Computed values

[r2SCAN+rVV10] AuRu11O48 (P1): V/N = 14.9 Å^3/atom
[r2SCAN+rVV10] alpha-NaAlO2: mass per unit volume = 3.65 g cm⁻³, decomposition energy ΔEd (compound minus competing phases) = 6 meV per atom, E_coh per atom = 5.48 eV/atom [lab value: density 3.61 g/cm³ (α-NaFeO2 type, high-pressure form, synthesised at 110 kbar and 900 C)]
[DFT (r2SCAN)] Fe3Ir8 (C2/m), (113) surface (remark: on (113), next to Ir): r2SCAN E_act for H2O_ads dissociation = 0.84 eV, H2O dissociation barrier starting from the gas-phase molecule at the r2SCAN level = 0.29 eV, r2SCAN TS energy for H2O dissociation relative to the gas-phase molecule and clean surface = 0.288 eV
[DFT (r2SCAN)] Sr3Ga2O6 (I4/mmm): conduction-band effective mass = 0.41 m₀
[DFT (r2SCAN)] PrNi3 (R-3m) (remark: 4f moments left out; the magnetic order is undecided): largest atom-resolved magnetic moment = 0.36 μ_B, saturation magnetization = 0.10 T, absolute spin polarisation at the Fermi level = 38 %, energy of the lowest non-ferromagnetic order relative to the ferromagnetic state = 1 meV per magnetic atom [lab value: saturation moment per atom 0.393 μB]
[r2SCAN, harmonic] ScHf3N2 (P-3m1): lowest optical phonon frequency ω_opt(Γ) in r2SCAN (< 0 if imaginary) = 101 cm-1, r2SCAN wavenumber of the highest optical mode at Γ excluding the non-analytical term = 522 cm-1, lowest r2SCAN vibrational frequency among modes that double the unit cell (negative for an imaginary mode) = 39 cm-1, most negative vibrational frequency with the r2SCAN meta-GGA (0 if all frequencies are real) = 0 cm-1, maximum phonon wavenumber at the r2SCAN level = 527 cm-1, centre of gravity of the r²SCAN vibrational density of states = 263 cm-1
[hybrid DFT (HSE06)] CsCuMgS2 (I-4m2): E_form = -1.18 eV/atom
[r2SCAN+rVV10] Ga2SiS (I-42d), (110) face: ionization potential (IP) = 5.34 eV
[DFT (r2SCAN)] hexagonal Pd2Ge (P-62m), (20-21) surface: E_surf = 1.34 J m-2
[DFT (r2SCAN)] Ti4TaIr (P4/mmm): mass per unit volume = 9.50 g cm⁻³, decomposition energy ΔEd (compound minus competing phases) = 103 meV per atom, E_coh per atom = 5.94 eV/atom, DOS at EF = 0.95 per eV per atom
[the study of a defect (r2SCAN, against HSE06's band edges)] Ba2Ta2O7 (Cmcm), Sn_Ta center: energy of formation of the defect with the Fermi energy at the gap centre, in the growth limit that favours it = 1.25 eV
[DFT (r2SCAN)] chernovite (YAsO4), He_i center (remark: in a cell of 12 atoms): binding energy of an extra helium atom to the host lattice = -1.04 eV, ΔV_rel(He_i) = 2.8 Å3